Calculated properties

1. Ti3Te2 (I4/mmm), sheet, 2 layers: LDA density of states N(E) averaged over approximately E_F ± 0.2 eV 0.858 states/eV per atom
2. Fe3CoPtNi3 (Fmmm), copper replacing nickel (Cu_Ni) (site 1 of 3), Cu doping level: 16.7%: optB88-vdW density of states N(E) averaged over approximately E_F ± 0.4 eV 0.902 states/eV per atom, spin polarization near E_F -42.62 %, maximum spin magnetic moment on a single atom 2.701 μ_B
3. MgH6Cu3O6Cl2 (P-3m1), F substituting for O, 1 in 18: r2SCAN+D4 (remark: doubtful: it includes the strain energy of another functional's geometry) substitution energy E_sub 0.05 eV
4. ScRhSi3 (100) (Cmmm), t_film = 3.9 Å: HSE06 (remark: doubtful: it includes the strain energy of another functional's geometry) surface energy 1.59 J/m^2
5. SnGeTeS3 (P1): HSE06 calculated band-gap energy 2.60 eV
6. PdAu6 (P4/mmm): WC density of states N(E) averaged over approximately E_F ± 0.4 eV 0.289 states/eV per atom
7. Cd3HgSSe3 (Amm2): HSE06 average volume per atom 28.3 Å³/atom
8. ordered Ge1.5Si1.5C (Pmm2), neutral missing silicon atom (v_Si) (site 2 of 3), 32-atom simulation cell: PBEsol density of states N(E) averaged over approximately E_F ± 0.4 eV 0.144 states/eV per atom
9. CoCu6 (R-3m): PET-OMat-S (machine-learned potential) formation energy 0.04 eV per atom
10. HfPd2Te6 (P-3m1), molybdenum replacing palladium (Mo_Pd), sublattice concentration 1/8: TM (remark: doubtful: it includes the strain energy of another functional's geometry) substitution energy E_sub 1.03 eV
11. ScInSe2 (11-20) (R3m), t_film = 5.7 Å: PBEsol calculated band-gap energy 0.82 eV
12. ScPt2Si2 (P4/nmm), titanium replacing scandium (Ti_Sc), sublattice concentration 1/8: r²SCAN a 3.881 Å, c-axis length 10.65 Å, ⟨d⟩ from the doped site to its 16 NNs 3.143 Å, relative variation of the volume per atom -0.785 %
13. LiNbO3-type zinc metatitanate, phosphorus replacing oxygen (P_O), sublattice concentration 1/24: r2SCAN+rVV10 total spin moment m_s of the cell 1 μ_B, maximum spin magnetic moment on a single atom 0.379 μ_B
14. Sc4NiCu2Ga (R-3m), (11-20) surface, 11.4 Å film: r2SCAN+rVV10 density of states N(E) averaged over approximately E_F ± 0.2 eV 0.738 states/eV per atom
15. Ba5Bi2O2 (C2/m): HSE06 (remark: doubtful) electron band mass 0.65 m0
16. RhNiP (P31m): rVV10 density of states N(E) averaged over approximately E_F ± 0.4 eV 0.480 states/eV per atom
17. TaW2CN2 (P3m1), neutral missing tungsten atom (v_W) (next to 6 N), 24-atom supercell, referenced to the pure elements: LAK (remark: doubtful: it includes the strain energy of another functional's geometry) E_f -0.52 eV
18. half-Heusler YbPdBi (110), t_film = 11.7 Å: r²SCAN workfunction 3.83 eV
19. Nb6AlGaC2 (Amm2): PBEsol formation energy -0.53 eV per atom
20. MgZr4Cu (P4/mmm), (101) surface, 12.1 Å film: r2SCAN+D3(BJ)+SOC density of states N(E) averaged over approximately E_F ± 0.2 eV 0.867 states/eV per atom
21. Co2GaGe2 (P-3m1), neutral interstitial gallium (Ga_i), 30-atom simulation cell: PBEsol density of states N(E) averaged over approximately E_F ± 0.4 eV 0.384 states/eV per atom
22. Pt4S3Se5, Bi substituting for Pt (site 4 of 4) in a sheet, 8.33% Bi: HISS (remark: doubtful) ionization potential (IP) 5.76 eV
23. AlB5N6 (P3m1), gallium replacing boron (Ga_B) (site 5 of 5), Ga doping level: 20%: RS-DDH calculated largest spacing between adjacent energy levels near the Fermi level 4.404 eV, calculated ε(lowest unoccupied) − ε(highest occupied) 4.404 eV
24. Ga2Te3 (gallium(III) telluride) (I41md), arsenic replacing tellurium (As_Te) (2-fold site), sublattice concentration 1/18: PBEsol (remark: doubtful: the moment doesn't fit the electron count, so bands are partly filled on this k-mesh) total spin moment m_s of the cell 0.692 μ_B, maximum spin magnetic moment on a single atom 0.265 μ_B